Simulation summary

reaction Ru(tmm)(CO)3* + O* → Ru(CO)3* + CH2C(CH2)CH2O* on Ru(0001), tmm: trimethylenemethane by harmonic transition-state theory on r²SCAN+rVV10//rev-vdW-DF2 (remark: the same calculation in rev-vdW-DF2 missed its lab check on barriers; a ligand is bound by another atom than usual; DFT didn't follow the whole path) → log10 of the reverse rate coefficient in s⁻¹ per surface site at 300 °C, for unit coverages of the reacting species -2.7
YF3(010), ligand transfer F* + Sn(acac)2 → acac* + SnF(acac), which hands acac to a top Y atom (originally bonded to 8 F), 1.66 nm² cell by ωB97M-V//r²SCAN+rVV10 (remark: r2SCAN+rVV10 missed its lab check on barriers; a lower path may exist) → activation energy barrier, intermediate as reference 0.50 eV, energy of the transition state relative to the isolated reactants -1.03 eV, ETS − E_products(ads) 0.46 eV
a-SiO2 (4.1 F/nm²), etch step (*O)3SiF + HF(g) + NH3(g) → (*O)2SiF2 + *OH + NH3(g) (HF breaking the Si-O back bond, with NH3 as the proton's relay), Si site with initial bond lengths Si-F 1.56 Å and Si-O 1.61, 1.62, 1.64 Å, breaking the 1.64 Å bond, 1.45 nm² cell by RPBE//r²SCAN+rVV10 (remark: not checked against measurements; one patch of a glass that a learned potential made; one site of one small amorphous model; the surface is metastable, as it has a lower form) → total adsorption energy of the two co-adsorbed reactants (negative for exothermic adsorption) -0.23 eV, E(separated products) − E(separated reactants) -1.23 eV, net energy change from separated reactants to separated products at the best site located -1.31 eV, reaction energy ΔEr (free reactants to adsorbed products, desorption excluded) -1.60 eV, desorption energy of the gas-phase product 0.37 eV
gaseous CF3CH2I, name: 1,1,1-trifluoro-2-iodoethane by binary-encounter-Bethe (BEB) theory on G0W0 levels//ωB97X-D3(BJ) (remark: not checked against measurements) → position of the maximum in the electron ionisation cross-section 83 eV
Cr(Hf) substitutional point defect at the 180° domain wall with (010) wall plane in FE orthorhombic Pca2_1 Hf0.5Zr0.5O2, wall: locally Pbca with tetragonal pattern reversed and polar layers in register, cation order: alternating planes along c, charge: -1, defect position: (0, 0, 0) in nonpolar parent cell, wall area per defect: 53 Å² by r²SCAN+rVV10 (remark: not checked against measurements; uncorrected for its images' field, which can attract the wall) → binding energy of the defect to the domain wall, positive for attraction 0.011 eV, absolute value of the defect energy difference between the two domains 0.001 eV
a-GaZnO (Ga:Zn = 5:1), Zn atom (bonded to 4 O; 3.89 Å from the defect) at an O vacancy holding one H (charge -1; as H on metal; the missing O was bonded to 2 Ga and 1 Zn; nearest metals Ga at 1.4 Å, Ga at 1.8 Å, Zn at 2.8 Å, Ga at 3.2 Å and Ga at 3.3 Å) by DFT-r2SCAN (remark: not checked against measurements; a learned potential made the glass; metals trap two of the electrons; without the cell's charged background, about 0.2 eV higher per unit of positive charge; with the core hole its sign may differ) → initial-state contribution to the Zn 1s binding energy shift from the average over Zn atoms in the defect-free film 0.28 eV, initial-state Zn 1s core-level binding energy shift relative to the same atom in the defect-free structure 0.18 eV
reaction Cu(hfac)2(g) + 3 (CH3)3CNH2(g) → Cu(s) + Hhfac(g) + 3 CH3C(CH2)CH3(g) + 3 HCN(g) + 2 CO(g) + 6 HF(g), Hhfac: hexafluoroacetylacetone (enol), hfac: hexafluoroacetylacetonate by optB88-vdW//rev-vdW-DF2 (remark: this method missed its lab check, putting depositions too far uphill) → reaction energy from total electronic energies 6.16 eV, reaction Gibbs energy at 200 °C with all gaseous species at partial pressures of 1 bar -3.22 eV, reaction Gibbs energy at 300 °C with all gaseous species at partial pressures of 1 bar -4.97 eV, reaction Gibbs energy at 400 °C with all gaseous species at partial pressures of 1 bar -6.72 eV
bare hexagonal La2O3(0001), band of the C-H stretch of CH3 bonded to N (the 2nd highest in wavenumber of 3 such; one mode per cell) at the reacting site after the step SiMe3(NMe2) → SiMe3* + NMe2*, 1.2 nm² cell by rev-vdW-DF2 (remark: such values missed their lab check in r2SCAN+rVV10; the product may have lower forms) → harmonic vibrational wavenumber ν̃ 2779 cm-1
SrF2(111) facet, reaction SrBr* + F* → Sr vacancy + SrFBr(g) at a top Sr atom (originally bonded to 7 F), in-plane supercell area: 1.29 nm2 by r²SCAN+rVV10 (remark: not checked against measurements) → energy to desorb the etch product 6.64 eV
elementary step Al(CH3)3* ⟶ Al(CH3)2* + CH3* on Al3Ta(110) (Al termination) precovered with 3.6 N(CH3)2/nm², periodic surface cell of 1.4 square nanometres by r²SCAN+rVV10//rev-vdW-DF2 (remark: the same calculation in rev-vdW-DF2 missed its lab check on clean surfaces' barriers; the saddle has no imaginary mode on a rigid slab; the layer rearranges into a higher form than its reference, and a lower one may exist; the barrier may be too low, as DFT didn't follow the whole path; the saddle is mainly another motion than the bond's breaking) → ETS relative to the gas-phase reactant 0.19 eV
gas-phase formation of Ta(CH3)2Cl3 and CH4 from Ta(CH3)3Cl2 and HCl by protonolysis by ωB97M-V//ωB97X-D3(BJ) (remark: this method missed its lab check on activation energies) → H(TS) − H(separated reactants) at 298 K on the singlet (S = 0) surface 31.3 kJ mol⁻¹
Ho-substituted polar orthorhombic Hf0.5Zr0.5O2 with Ho on 12.5% of cation sites and 3.12% of the O sites vacant to compensate it, zero external stress, single Hf14Zr14Ho4O62 SQS cell, lowest-lying free (unconstrained) switching path found, 32-f.u. cell by DFT-PBEsol (remark: not checked against measurements) → ΔEsw (switching barrier) 65.1 meV per formula unit
amorphous HfO2 with a surface OH density of 6.7 nm⁻², band of the antisymmetric C-H stretch of CH3 bonded to Si (6 modes per cell) at the reacting site after the step O-H* + SiMe3(NMe2) → O-SiMe3* + HNMe2, slab model with a cell area of 1.2 nm² by r²SCAN+rVV10 (remark: one small patch, and a learned potential made the glass; the product may have lower forms) → mean bond length ⟨r⟩ of the stretching bonds 1.095 angstrom, bond-parallel Cartesian force constant k∥ between the two bonded atoms 29.8 eV/Å²
H/Ge(100)-(2×1) at 1 ML coverage (one H on each dimerized Ge), band of the C-H stretch of CH2 bonded to C and N (the higher in wavenumber of 2 such; one mode per cell) at the reacting site after the step Ge-H* + Hf(NEtMe)4 → Ge-NEtMe* + HfH(NEtMe)3, slab model with a cell area of 1.3 nm² by r²SCAN+rVV10 (remark: the product may have lower forms) → harmonic vibrational wavenumber ν̃ 2992 cm-1, ν_anh (Morse estimate) 2857 cm-1, harmonic wavenumber ν̃ of the deuterated analogue (D instead of H) 2209 cm-1
calcium and tantalum co-doped Hf0.5Zr0.5O2, antipolar orthorhombic phase (Pbca), at 3.12% and 6.25% of cation sites, respectively, zero pressure, one Zr15Hf14Ta2CaO64 SQS by DFT (LDA) (remark: not checked against measurements) → ΔE relative to the polar Pca2_1 phase -16.6 meV per formula unit
a-InZnO (In:Zn = 5:1), O atom (bonded to 3 In and 1 Zn; 4.00 Å from the defect) at an O vacancy holding one H (charge -1; as H on metal; the missing O was bonded to 4 In; nearest metals In at 1.9 Å, In at 2.0 Å, In at 2.3 Å, In at 2.9 Å and Zn at 3.7 Å) by HSE06 on r²SCAN geometries (remark: such values missed their lab check; a learned potential made the glass; it may ionize in a larger cell; metals trap two of the electrons, and in HSE06 such forms are almost never as stable as charge +1; the sign means little, as η is near 1) → C_Q(¹⁷O) -1.86 MHz